First-principles data

Within r²SCAN, Pr4NiSb4 (P-4m2, tetragonal) (remark: 4f moments left out) is found to have a net magnetization of 0.00 μB/atom. K3Nb2O6F (I4/mmm, tetragonal) was studied in r²SCAN, where its net magnetization equals 0.00 μB/atom. YCo2Si4 (R-3m, rhombohedral) was studied in r²SCAN, where its net magnetization equals 0.00 μB/atom. Ti5HgB8 (P-6m2) was studied in r²SCAN, where its net magnetization equals 0.00 μB/atom. SrAgTe2 (P4/nmm, tetragonal) was studied in r²SCAN, where its net magnetization equals 0.00 μB/atom. Within r²SCAN, Li2MgHfO4 (P-4m2, tetragonal) is found to have a net magnetization of 0.00 μB/atom. CaNd2Os3Si9 (Fmm2, orthorhombic) was studied in r²SCAN (remark: 4f moments left out), where its net magnetization equals 0.00 μB/atom. Within r2SCAN+D4, Ga6ThTe8 (P6_3/mmc, hexagonal) is found to have a net magnetization of 0.00 μB/atom. Within r²SCAN, brown phase BaNd2CuO5 (remark: 4f moments left out; the magnetic order is undecided) is found to have a net magnetization of 0.11 μB/atom. W18TcS35 (P3m1) was studied in r2SCAN+rVV10 (remark: the magnetic order is undecided), where its net magnetization equals 0.06 μB/atom. Cs2SrCaBr6 (P2_1/c, monoclinic) was studied in r²SCAN, where its net magnetization equals 0.00 μB/atom. Within r2SCAN+rVV10, Na2NiPt2Si3 (P3m1) is found to have a net magnetization of 0.00 μB/atom. LiZr2TaC2O2 (R-3m, rhombohedral) was studied in r²SCAN, where its net magnetization equals 0.00 μB/atom. monazite-type bismuth(III) phosphate was studied in r²SCAN, where its net magnetization equals 0.00 μB/atom. Within r2SCAN+rVV10, GaGeO2(AsO4) (C2, monoclinic) is found to have a net magnetization of 0.00 μB/atom. CoZnB (Cmcm) was studied in r²SCAN, where its net magnetization equals 0.29 μB/atom. Mn2GaCr3S8 (R-3m, rhombohedral) was studied in r²SCAN, where its net magnetization equals 0.00 μB/atom. Within HSE06+D3, InCl (indium monochloride) (Cmcm, orthorhombic) is found to have a net magnetization of 0.00 μB/atom. Within r²SCAN, Pb2HfO4 (P42/mbc) is found to have a net magnetization of 0.00 μB/atom. Within r²SCAN, Na3PO4 (tribasic sodium phosphate) (P2_13, cubic) is found to have a net magnetization of 0.00 μB/atom. LiAuO2 (C2/m, monoclinic) was studied in r²SCAN, where its net magnetization equals 0.00 μB/atom. Ca3PbS4 (I-43m, cubic) was studied in r²SCAN, where its net magnetization equals 0.00 μB/atom. Within HSE06, AlTaO4 (aluminium tantalate) (P2/c, monoclinic) is found to have a net magnetization of 0.00 μB/atom. Yb6Cu22Zn (R3m) was studied in r²SCAN, where its net magnetization equals 0.00 μB/atom. ScV5C5 (P2/m, monoclinic) was studied in r²SCAN, where its net magnetization equals 0.00 μB/atom. GaAlCl6 (P-31m, trigonal) was studied in r2SCAN+rVV10, where its net magnetization equals 0.00 μB/atom. Within r2SCAN+rVV10, Li2Hf3Te7 (R3, rhombohedral) is found to have a net magnetization of 0.00 μB/atom. Within r²SCAN, CaLaIrSn (Pnma, orthorhombic) (remark: the magnetic order is undecided) is found to have a net magnetization of 0.20 μB/atom. Within r²SCAN, TaMo4 (I4/mmm, tetragonal) is found to have a net magnetization of 0.00 μB/atom. Within r²SCAN, RbMn6Ge2 (P4/mmm) (remark: the magnetic order is undecided) is found to have a net magnetization of 0.00 μB/atom. Within PBEsol, Ti5Pd25Te8 (I4/m, tetragonal) is found to have a net magnetization of 0.00 μB/atom. Within PBEsol, UBC (uranium boron carbide) (Cmcm, orthorhombic) is found to have a net magnetization of 0.00 μB/atom.